When the etch step (*O)3SiF + CH3F(g) → (*O)2SiF2 + *OCH3 (CH3F breaking the Si-O back bond) on amorphous SiO2 with 4.1 F per nm² (at the Si that starts bonded to F at 1.56, O at 1.61, O at 1.62 and O at 1.64 Å, whose 1.61 Å bond breaks, 1.45 nm² cell) is calculated with rev-vdW-DF2//r2SCAN+rVV10 (remark: r2SCAN+rVV10 missed its lab check on barriers; one patch of a glass that a learned potential made; one site of one small amorphous model; other bonds change too; the surface is metastable, as it has a lower form), the activation energy Ea with respect to the adsorbed reactant state is 2.52 eV, the transition-state energy relative to the separated reactants is 2.21 eV, the reverse activation energy from an intermediate is 1.60 eV and the overall reaction barrier, taken as the greatest climb from any state to one after it is 2.52 eV.